WC gives Cd6Pb2S3Se4Te (Fmm2) a CBM effective mass of 0.22 m₀.
LDA (VWN) gives CaO8SrY4 (F-43m) a CBM effective mass of 0.44 m₀.
mBJ gives Pb6S5Se (P-62m) (remark: doubtful) a CBM effective mass of 0.14 m₀.
rVV10 gives a free-standing 2D crystal of NiO2 (P63mc) (1 ML) a CBM effective mass of 1.05 m₀.
MS2 predicts that GaHO3S (P-1) has a CBM effective mass of 1.05 m₀.
DFT-r2SCAN gives AsCuO2 (C2) (remark: doubtful: two programs disagree under PBEsol) a CBM effective mass of 1.81 m₀.
HSEsol predicts that a free-standing 2D crystal of MoS3SeW (C2/m) (1 ML) has a CBM effective mass of 0.36 m₀.
vdW-DF2 gives Tl2ReBr6 (C2/m) (remark: not the ground state) a CBM effective mass of 0.80 m₀.
DFT-PBEsol gives Br3CsIn (P-1) a CBM effective mass of 1.03 m₀.
rVV10 gives a free-standing 2D crystal of I2SSb2Se (Pm) (2 layers thick) a CBM effective mass of 0.25 m₀.
rev-vdW-DF2 predicts that AgHS (Aem2) has a CBM effective mass of 0.52 m₀.
DFT (LDA) gives F2O6P2Sn (P-3) a CBM effective mass of 0.82 m₀.
SCAN+rVV10 gives Ga2SeTe (P2/m) (remark: doubtful) a CBM effective mass of 0.16 m₀.
r²SCAN+rVV10 gives S2Se2Te2W3 (Imm2) (remark: doubtful: the gap is so narrow that the bands may be inverted) a CBM effective mass of 0.40 m₀.
vdW-DF3-opt2 predicts that Ca6GeN6Si (R3) has a CBM effective mass of 1.17 m₀.
r²SCAN+D3(BJ) gives Cs3H4KS2Se2 (P1) a CBM effective mass of 0.40 m₀.
LAK predicts that BaCa3Zr2Ti2O12 (R3m) has a CBM effective mass of 1.20 m₀.
DFT-HSE06 gives AuO4P (C2/c) a CBM effective mass of 4.14 m₀.
r²SCAN+D3(BJ)-ATM+SOC gives LuPo6Rb3Sc2 (C2/m) (remark: doubtful: the gap is so narrow that the bands may be inverted) a CBM effective mass of 0.60 m₀.
MS1 predicts that BiSb3Se6 (P21/m) has a CBM effective mass of 0.19 m₀.
DFT-r2SCAN predicts that Br5K2Sb (C2) has a CBM effective mass of 0.51 m₀.
SOGGA11 gives NbO14Sb3Sr4 (Cm) a CBM effective mass of 0.53 m₀.
DFT-r2SCAN gives CuLaO3 (P21/c) (remark: doubtful) a CBM effective mass of 4.22 m₀.
HSE12s gives CuF3Na (Pnma) (remark: doubtful) a CBM effective mass of 2.68 m₀.
DFT-HSE06 gives MgS2Se2Zn3 (Pmm2) a CBM effective mass of 0.18 m₀.
DFT-PBEsol predicts that Ge2LuO7Y (C2) has a CBM effective mass of 0.42 m₀.
PBEsol+D3(BJ) predicts that In7GaSe5S3 (Pm) has a CBM effective mass of 0.11 m₀.
DFT (LDA) predicts that Cd2Mg2S3Se2Zn (Cm) has a CBM effective mass of 0.14 m₀.
BEEF-vdW predicts that CaV2O6 (C2/c) has a CBM effective mass of 2.65 m₀.
mBEEF predicts that Bi2Cs3K2Li (R-3m) has a CBM effective mass of 0.17 m₀.
HSEsol predicts that PbSeTeZn (P3m1) has a CBM effective mass of 0.14 m₀.
DFT-PBEsol gives Cd4MgS5 (R3m) a CBM effective mass of 0.14 m₀.